{"compound": "V2CSi", "space_group": "R-3m", "method": "revTPSS", "density of states within about 0.2 eV of the Fermi level [states/eV per atom]": 0.960, "mean Fermi velocity [10⁵ m/s]": 2.827}
{"compound": "Mg2GeSiO6", "space_group": "Cc", "system": "(010) in-plane biaxial strain of +1.2%", "method": "PBEsol", "volume [Å³ per atom]": 10.7}
{"compound": "Mn3GeO4", "space_group": "Cm", "method": "rev-vdW-DF2", "density [g/cm³]": 5.427, "mean distance to the nearest neighbour [Å]": 2.019, "lattice constant a [Å]": 4.276, "lattice constant b [Å]": 4.114, "lattice constant c [Å]": 10.63, "β of the conventional cell [°]": 99.37}
{"compound": "beta-molybdenum disilicide", "space_group": "P6222", "method": "PBEsol", "lattice constant a [Å]": 4.576, "lattice constant c [Å]": 6.570, "density [g/cm³]": 6.359, "mean distance to the nearest neighbour [Å]": 2.553, "shortest distance from Mo to its first shell of neighbours [Å]": 2.563, "longest distance from Mo to its first shell of neighbours [Å]": 2.662, "measured": "a = 4.596, c = 6.55 Å (β, CrSi2 type), density 6.32 g/cm³ (β, CrSi2 type)"}